Computed values

With PET-OMAD-S (machine-learned potential), we obtain for tetragonal AgZn2AlSe4 (I-42m, #121) an energy of formation of -0.6 eV per atom.